Computed values

Formula & Theory & Remark & Result \\
\hline
Au/Ag(111) (single adatom, B step, triangular microfacet) & DFT (PBEsol) & the same calculation in r2SCAN+rVV10 missed its lab check on barriers & hop barrier on the terrace at the top of the step 0.085 eV; barrier to adatom hopping along the ascending step edge, on the lower terrace side 0.444 eV; step-descent barrier by hopping, from the upper step edge 0.397 eV; ES barrier for descent by hopping, E_saddle(step) − E_saddle(terrace) 0.251 eV; E_a for step descent by exchange (initial state at the upper step edge) 0.188 eV; Ehrlich–Schwoebel barrier for exchange (step-descent saddle energy minus terrace saddle energy) 0.042 eV \\
Mn/Re(0001) (single adatom, B step, triangular microfacet) & DFT (PBEsol) & the same calculation in r2SCAN+rVV10 missed its lab check on barriers & hop barrier on the terrace at the top of the step 0.081 eV; barrier to adatom hopping along the ascending step edge, on the lower terrace side 0.180 eV; step-descent barrier by hopping, from the upper step edge 0.436 eV; ES barrier for descent by hopping, E_saddle(step) − E_saddle(terrace) 0.556 eV \\
a single Pd adatom at a close-packed step of Cu(100) & r²SCAN+rVV10 & this method missed its lab check on barriers & hop barrier on the terrace at the top of the step 0.740 eV; barrier to adatom hopping along the ascending step edge, on the lower terrace side 0.389 eV; step-descent barrier by hopping, from the upper step edge 1.221 eV; ES barrier for descent by hopping, E_saddle(step) − E_saddle(terrace) 0.479 eV; E_a for step descent by exchange (initial state at the upper step edge) 0.650 eV; Ehrlich–Schwoebel barrier for exchange (step-descent saddle energy minus terrace saddle energy) -0.092 eV \\
single Ti atom adsorbed at a close-packed step of Ir(100) & r²SCAN+rVV10 & this method missed its lab check on barriers & hop barrier on the terrace at the top of the step 0.972 eV; barrier to adatom hopping along the ascending step edge, on the lower terrace side 0.793 eV; step-descent barrier by hopping, from the upper step edge 1.585 eV; ES barrier for descent by hopping, E_saddle(step) − E_saddle(terrace) 0.832 eV; E_a for step descent by exchange (initial state at the upper step edge) 1.412 eV; Ehrlich–Schwoebel barrier for exchange (step-descent saddle energy minus terrace saddle energy) 0.659 eV \\
Hf monomer at an A step (square microfacet) on Ni(111) & r²SCAN+rVV10 & this method missed its lab check on barriers & hop barrier on the terrace at the top of the step 0.073 eV; barrier to adatom hopping along the ascending step edge, on the lower terrace side 0.202 eV; step-descent barrier by hopping, from the upper step edge 0.935 eV; ES barrier for descent by hopping, E_saddle(step) − E_saddle(terrace) 1.208 eV; E_a for step descent by exchange (initial state at the upper step edge) 0.202 eV; Ehrlich–Schwoebel barrier for exchange (step-descent saddle energy minus terrace saddle energy) 0.475 eV \\
single Ir atom adsorbed at a close-packed step of V(110) & DFT (PBEsol) & the same calculation in r2SCAN+rVV10 missed its lab check on barriers & hop barrier on the terrace at the top of the step 0.438 eV; barrier to adatom hopping along the ascending step edge, on the lower terrace side 0.472 eV; step-descent barrier by hopping, from the upper step edge 1.722 eV; ES barrier for descent by hopping, E_saddle(step) − E_saddle(terrace) 1.411 eV; E_a for step descent by exchange (initial state at the upper step edge) 0.313 eV; Ehrlich–Schwoebel barrier for exchange (step-descent saddle energy minus terrace saddle energy) 0.003 eV \\
single Ru atom adsorbed at a close-packed step of Au(100) & RPBE & the same calculation in r2SCAN+rVV10 missed its lab check on barriers; the adatom is metastable, as it's lower once it enters or rearranges the surface & hop barrier on the terrace at the top of the step 1.050 eV; step-descent barrier by hopping, from the upper step edge 1.218 eV; ES barrier for descent by hopping, E_saddle(step) − E_saddle(terrace) 0.173 eV; E_a for step descent by exchange (initial state at the upper step edge) 0.080 eV; Ehrlich–Schwoebel barrier for exchange (step-descent saddle energy minus terrace saddle energy) -0.965 eV \\
Ir/Mg(0001) (single adatom, B step, triangular microfacet) & RPBE & the same calculation in r2SCAN+rVV10 missed its lab check on barriers; the adatom is metastable, as it's lower once it enters or rearranges the surface; it may sink or react before it hops & hop barrier on the terrace at the top of the step 0.179 eV; barrier to adatom hopping along the ascending step edge, on the lower terrace side 0.298 eV \\
a single Co adatom at a B step (with a triangular microfacet) of Pd(111) & RPBE & the same calculation in r2SCAN+rVV10 missed its lab check on barriers; the adatom is metastable, as it's lower once it enters or rearranges the surface; the slab's magnetism may be an artefact & hop barrier on the terrace at the top of the step 0.131 eV; barrier to adatom hopping along the ascending step edge, on the lower terrace side 0.257 eV; step-descent barrier by hopping, from the upper step edge 0.579 eV; ES barrier for descent by hopping, E_saddle(step) − E_saddle(terrace) 0.467 eV; E_a for step descent by exchange (initial state at the upper step edge) 0.102 eV; Ehrlich–Schwoebel barrier for exchange (step-descent saddle energy minus terrace saddle energy) -0.010 eV \\
Sb monomer at an A step (square microfacet) on Ru(0001) & DFT (PBEsol) & the same calculation in r2SCAN+rVV10 missed its lab check on barriers & hop barrier on the terrace at the top of the step 0.197 eV; barrier to adatom hopping along the ascending step edge, on the lower terrace side 0.605 eV; step-descent barrier by hopping, from the upper step edge 0.452 eV; ES barrier for descent by hopping, E_saddle(step) − E_saddle(terrace) 0.378 eV; E_a for step descent by exchange (initial state at the upper step edge) 0.897 eV; Ehrlich–Schwoebel barrier for exchange (step-descent saddle energy minus terrace saddle energy) 0.822 eV \\
single Pt atom adsorbed at a close-packed step of Ta(110) & DFT (PBEsol) & the same calculation in r2SCAN+rVV10 missed its lab check on barriers & hop barrier on the terrace at the top of the step 0.690 eV; barrier to adatom hopping along the ascending step edge, on the lower terrace side 0.638 eV; step-descent barrier by hopping, from the upper step edge 1.169 eV; ES barrier for descent by hopping, E_saddle(step) − E_saddle(terrace) 0.625 eV; E_a for step descent by exchange (initial state at the upper step edge) 0.860 eV; Ehrlich–Schwoebel barrier for exchange (step-descent saddle energy minus terrace saddle energy) 0.316 eV \\
Mo/Ti(0001) (single adatom, B step, triangular microfacet) & DFT (PBEsol) & the same calculation in r2SCAN+rVV10 missed its lab check on barriers; the adatom is metastable, as it's lower once it enters or rearranges the surface; it may sink or react before it hops; the program warned about an electronic state & hop barrier on the terrace at the top of the step 0.166 eV; barrier to adatom hopping along the ascending step edge, on the lower terrace side 0.364 eV; ES barrier for descent by hopping, E_saddle(step) − E_saddle(terrace) 0.786 eV; E_a for step descent by exchange (initial state at the upper step edge) 0.014 eV; Ehrlich–Schwoebel barrier for exchange (step-descent saddle energy minus terrace saddle energy) -1.092 eV \\
one adsorbed Al atom at a B-type step (triangular microfacet) of Al(111) with an alternating Al–W step edge & DFT (PBEsol) & the same calculation in r2SCAN+rVV10 missed its lab check on barriers; the added element's arrangement is assumed & hop barrier on the terrace at the top of the step 0.010 eV; barrier to adatom hopping along the ascending step edge, on the lower terrace side 0.978 eV; step-descent barrier by hopping, from the upper step edge 0.087 eV; ES barrier for descent by hopping, E_saddle(step) − E_saddle(terrace) -0.424 eV \\
single Ni atom adsorbed at a close-packed step of Rh(100) & DFT (PBEsol) & the same calculation in r2SCAN+rVV10 missed its lab check on barriers & hop barrier on the terrace at the top of the step 0.872 eV; barrier to adatom hopping along the ascending step edge, on the lower terrace side 0.707 eV; step-descent barrier by hopping, from the upper step edge 1.163 eV; ES barrier for descent by hopping, E_saddle(step) − E_saddle(terrace) 0.338 eV; E_a for step descent by exchange (initial state at the upper step edge) 1.139 eV; Ehrlich–Schwoebel barrier for exchange (step-descent saddle energy minus terrace saddle energy) 0.315 eV \\